Computed values

## Cr4GeSe8 (space group F-43m, no. 216)
Boltzmann equation in r2SCAN results
relative coherence contribution to the lattice thermal conductivity at room temperature (BTE, r2SCAN): 1.70 %
⟨Γ/ω⟩ (phonon BTE, r2SCAN, 300 K): 0.88 %

## 2H-YCuO2 (space group P63/mmc)
Boltzmann equation in r2SCAN results
relative coherence contribution to the lattice thermal conductivity at room temperature (BTE, r2SCAN): 0.60 %
κL anisotropy (max/min) at room temperature from the r²SCAN phonon BTE: 1.41
300 K lattice thermal conductivity (LTC) in the lowest-κ direction from r2SCAN Boltzmann transport calculations: 19.79 W m-1 K-1
⟨Γ/ω⟩ (phonon BTE, r2SCAN, 300 K): 1.70 %
Tr(κL)/3 (r2SCAN, T = 300 K): 22.5 W m-1 K-1

## CrPTe3 (space group C2/m, no. 12)
Boltzmann equation in r2SCAN+rVV10 results
relative coherence contribution to the lattice thermal conductivity at room temperature (BTE, r2SCAN): 5.57 %
mean fractional phonon linewidth ⟨Γ/ω⟩ at room temperature from vdW-corrected r²SCAN: 1.6 %

## HgCrO4 (space group Cmcm)
Boltzmann equation in r2SCAN results
relative coherence contribution to the lattice thermal conductivity at room temperature (BTE, r2SCAN): 26.11 %
κL anisotropy (max/min) at room temperature from the r²SCAN phonon BTE: 1.83
lowest directional κL at room temperature (r2SCAN): 1.12 W m-1 K-1
⟨Γ/ω⟩ (phonon BTE, r2SCAN, 300 K): 7.65 %
r2SCAN BTE lattice thermal conductivity at room temperature, averaged over x, y and z: 1.48 W m-1 K-1

## In2SbAs (space group I-42d, no. 122)
Boltzmann equation in r2SCAN+rVV10 results
relative coherence contribution to the lattice thermal conductivity at room temperature (BTE, r2SCAN): 1.22 %
⟨Γ/ω⟩ (phonon BTE, r2SCAN, 300 K): 1.24 %

## CuMg2InS4 (space group I-42m)
Boltzmann equation in r2SCAN results
relative coherence contribution to the lattice thermal conductivity at room temperature (BTE, r2SCAN): 2.16 %
κL anisotropy (max/min) at room temperature from the r²SCAN phonon BTE: 1.32
300 K lattice thermal conductivity (LTC) in the lowest-κ direction from r2SCAN Boltzmann transport calculations: 6.74 W m-1 K-1
⟨Γ/ω⟩ (phonon BTE, r2SCAN, 300 K): 2.39 %
Tr(κL)/3 (r2SCAN, T = 300 K): 8.2 W m-1 K-1

## Sr3Ga3N5 (space group P-1)
Boltzmann equation in r2SCAN results
relative coherence contribution to the lattice thermal conductivity at room temperature (BTE, r2SCAN): 9.40 %
κL anisotropy (max/min) at room temperature from the r²SCAN phonon BTE: 1.33
300 K lattice thermal conductivity (LTC) in the lowest-κ direction from r2SCAN Boltzmann transport calculations: 3.26 W m-1 K-1
mean relative phonon linewidth at room temperature (r2SCAN): 2.0 %
r2SCAN BTE lattice thermal conductivity at room temperature, averaged over x, y and z: 3.67 W m-1 K-1

## ZnMnTi2O6 (space group R3)
Boltzmann equation in r2SCAN results
relative coherence contribution to the lattice thermal conductivity at room temperature (BTE, r2SCAN): 9.32 %
mean relative phonon linewidth at room temperature (r2SCAN): 3.0 %

## CaB2C2 (space group I4/mcm, no. 140)
Boltzmann equation in r2SCAN results
relative coherence contribution to the lattice thermal conductivity at room temperature (BTE, r2SCAN): 1.00 %
κL anisotropy (max/min) at room temperature from the r²SCAN phonon BTE: 3.15
300 K lattice thermal conductivity (LTC) in the lowest-κ direction from r2SCAN Boltzmann transport calculations: 14.42 W m-1 K-1
mean relative phonon linewidth at room temperature (r2SCAN): 0.5 %
Tr(κL)/3 (r2SCAN, T = 300 K): 35.07 W m-1 K-1

## NaY(SeO3)2 (space group Pna2_1, no. 33)
Boltzmann equation in r2SCAN results
relative coherence contribution to the lattice thermal conductivity at room temperature (BTE, r2SCAN): 34.13 %
κL anisotropy (max/min) at room temperature from the r²SCAN phonon BTE: 1.69
lowest directional κL at room temperature (r2SCAN): 1.00 W m-1 K-1
⟨Γ/ω⟩ (phonon BTE, r2SCAN, 300 K): 3.89 %
r2SCAN BTE lattice thermal conductivity at room temperature, averaged over x, y and z: 1.24 W m-1 K-1

## Ge3N4 (space group P31c)
Boltzmann equation in r2SCAN results
relative coherence contribution to the lattice thermal conductivity at room temperature (BTE, r2SCAN): 1.00 %
κL anisotropy (max/min) at room temperature from the r²SCAN phonon BTE: 1.53
lowest directional κL at room temperature (r2SCAN): 38.68 W m-1 K-1
⟨Γ/ω⟩ (phonon BTE, r2SCAN, 300 K): 0.20 %
r2SCAN BTE lattice thermal conductivity at room temperature, averaged over x, y and z: 45.50 W m-1 K-1

## Zn4TeSe3 (space group R3m, no. 160)
Boltzmann equation in r2SCAN results
relative coherence contribution to the lattice thermal conductivity at room temperature (BTE, r2SCAN): 1.49 %
κL anisotropy (max/min) at room temperature from the r²SCAN phonon BTE: 1.26
lowest directional κL at room temperature (r2SCAN): 9.80 W m-1 K-1
⟨Γ/ω⟩ (phonon BTE, r2SCAN, 300 K): 0.96 %
r2SCAN BTE lattice thermal conductivity at room temperature, averaged over x, y and z: 11.50 W m-1 K-1

## RaSc2F8 (space group C2/m)
Boltzmann equation in r2SCAN results
relative coherence contribution to the lattice thermal conductivity at room temperature (BTE, r2SCAN): 23.00 %
κL anisotropy (max/min) at room temperature from the r²SCAN phonon BTE: 1.41
300 K lattice thermal conductivity (LTC) in the lowest-κ direction from r2SCAN Boltzmann transport calculations: 2.12 W m-1 K-1
⟨Γ/ω⟩ (phonon BTE, r2SCAN, 300 K): 4.90 %
Tr(κL)/3 (r2SCAN, T = 300 K): 2.56 W m-1 K-1

## CaAu2O4 (space group I4_1/a, no. 88)
Boltzmann equation in r2SCAN results
relative coherence contribution to the lattice thermal conductivity at room temperature (BTE, r2SCAN): 1.70 %
κL anisotropy (max/min) at room temperature from the r²SCAN phonon BTE: 1.09
300 K lattice thermal conductivity (LTC) in the lowest-κ direction from r2SCAN Boltzmann transport calculations: 10.98 W m-1 K-1
⟨Γ/ω⟩ (phonon BTE, r2SCAN, 300 K): 1.06 %
Tr(κL)/3 (r2SCAN, T = 300 K): 11.32 W m-1 K-1

## pirquitasite (Ag2ZnSnS4) (space group I-4, no. 82)
Boltzmann equation in r2SCAN results
relative coherence contribution to the lattice thermal conductivity at room temperature (BTE, r2SCAN): 12.35 %
κL anisotropy (max/min) at room temperature from the r²SCAN phonon BTE: 1.15
300 K lattice thermal conductivity (LTC) in the lowest-κ direction from r2SCAN Boltzmann transport calculations: 0.77 W m-1 K-1
⟨Γ/ω⟩ (phonon BTE, r2SCAN, 300 K): 3.44 %
r2SCAN BTE lattice thermal conductivity at room temperature, averaged over x, y and z: 0.85 W m-1 K-1
r2SCAN orientationally averaged lattice thermal conductivity κ_lat for 20 nm grains at room temperature: 0.52 W m-1 K-1

## Y3BiO7 (space group Cmcm, no. 63)
Boltzmann equation in r2SCAN results
relative coherence contribution to the lattice thermal conductivity at room temperature (BTE, r2SCAN): 19.56 %
κL anisotropy (max/min) at room temperature from the r²SCAN phonon BTE: 1.38
300 K lattice thermal conductivity (LTC) in the lowest-κ direction from r2SCAN Boltzmann transport calculations: 2.45 W m-1 K-1
⟨Γ/ω⟩ (phonon BTE, r2SCAN, 300 K): 5.87 %
Tr(κL)/3 (r2SCAN, T = 300 K): 2.81 W m-1 K-1